{"compound": "monoclinic Au3Al2GaSe6", "space_group": "C2/m", "method": "PBEsol", "electron effective mass m* [m_e]": 0.13}
{"compound": "rhombohedral SrLa2SnO6", "space_group": "R3", "method": "r2SCAN", "electron effective mass m* [m_e]": 0.56}
{"compound": "RbTlBa2Br6", "space_group": "R3", "method": "PBEsol", "electron effective mass m* [m_e]": 1.25}
{"compound": "monoclinic K4BaSnSe2Te2", "space_group": "Pm", "method": "PBEsol", "electron effective mass m* [m_e]": 0.91}
{"compound": "Cu4TiSe4", "space_group": "I-42m", "method": "LDA", "electron effective mass m* [m_e]": 0.79}
{"compound": "rhombohedral HgBe2S2Se", "space_group": "R3m", "method": "HISS+SOC", "electron effective mass m* [m_e]": 0.25}
{"compound": "tetragonal B4P2AsSb", "space_group": "P-4m2", "method": "HISS", "electron effective mass m* [m_e]": 0.30}
{"compound": "rhombohedral Mg2BeHgS4", "space_group": "R3m", "method": "r2SCAN", "electron effective mass m* [m_e]": 0.32}
{"compound": "tetragonal LiHg2GaTe4", "space_group": "I-42m", "method": "mBJ", "electron effective mass m* [m_e]": 0.13}
{"compound": "tetragonal Al5As2Sb3", "space_group": "I-4m2", "method": "MS0", "electron effective mass m* [m_e]": 0.21}
{"compound": "monoclinic Na2Hg2TeSe", "space_group": "C2/m", "method": "r2SCAN", "electron effective mass m* [m_e]": 0.32}
{"compound": "rhombohedral CaLa2ZrO6", "space_group": "R-3", "method": "SG4", "remark": "doubtful", "electron effective mass m* [m_e]": 2.59}
{"compound": "HgAlSCl", "space_group": "P3m1", "method": "rVV10", "remark": "doubtful", "electron effective mass m* [m_e]": 0.33}
{"compound": "hexagonal Mg3BN3", "space_group": "P6_3/m", "method": "AM05", "electron effective mass m* [m_e]": 0.32}
{"compound": "CaMg2Se3", "space_group": "Immm", "method": "PBEsol", "electron effective mass m* [m_e]": 0.17}
{"compound": "KLa2RuO6", "space_group": "C2/m", "method": "TASK", "remark": "not the ground state", "electron effective mass m* [m_e]": 1.38}